Calculated properties

1. VCrNi8 in No. 83: HSE (remark: without LO-TO splitting) highest-frequency Γ mode without LO–TO splitting 282 cm-1
2. Al4N3P in P3m1, at 9 GPa: r²SCAN (remark: without LO-TO splitting) highest-frequency Γ mode without LO–TO splitting 819 cm-1
3. CdMg4S2Se3 in R3m: GGA-PBEsol (remark: without LO-TO splitting) highest-frequency Γ mode without LO–TO splitting 380 cm-1
4. V3N in P6322: HSE (remark: without LO-TO splitting) highest-frequency Γ mode without LO–TO splitting 702 cm-1
5. K2Li2TiSe4 in No. 21: GGA-PBEsol (remark: without LO-TO splitting) highest-frequency Γ mode without LO–TO splitting 448 cm-1
6. B2AsBi in No. 115: r²SCAN (remark: without LO-TO splitting) highest-frequency Γ mode without LO–TO splitting 640 cm-1
7. Nb2SnSe6 in No. 164: r2SCAN+D3(BJ) (remark: without LO-TO splitting) highest-frequency Γ mode without LO–TO splitting 293 cm-1
8. Cu6TaVS8 in No. 115: GGA-PBEsol (remark: without LO-TO splitting) highest-frequency Γ mode without LO–TO splitting 454 cm-1
9. HfNi2P2 in I4/mmm: BEEF-vdW (remark: without LO-TO splitting) highest-frequency Γ mode without LO–TO splitting 465 cm-1
10. In2Al3As3Sb2 in No. 44: PET-OMat-S (machine-learned potential) (remark: without LO-TO splitting) highest-frequency Γ mode without LO–TO splitting 338 cm-1
11. Tl2BaPtO4 in No. 119: r²SCAN (remark: without LO-TO splitting) highest-frequency Γ mode without LO–TO splitting 634 cm-1
12. Ga2S2Se in No. 9, -2% biaxial strain parallel to (001): PET-OMat-S (machine-learned potential) (remark: without LO-TO splitting) highest-frequency Γ mode without LO–TO splitting 380 cm-1
13. ScCd3AlO6 in No. 160, at 4 gigapascals: r²SCAN (remark: without LO-TO splitting) highest-frequency Γ mode without LO–TO splitting 736 cm-1
14. wurtzite BeO, +2% (10-10) biaxial strain, out-of-plane dimension fixed: DFT-LDA (remark: without LO-TO splitting) highest-frequency Γ mode without LO–TO splitting 867 cm-1 [lab value: unstrained BeO (bromellite, P63mc): highest zone-centre phonon 1097 cm⁻¹ (Raman)]
15. V2Pt2S6TeSe in Cm: rVV10 (remark: without LO-TO splitting) highest-frequency Γ mode without LO–TO splitting 416 cm-1
16. Ca2Rh3Co in R-3m: PET-OMat-S (machine-learned potential) (remark: without LO-TO splitting) highest-frequency Γ mode without LO–TO splitting 245 cm-1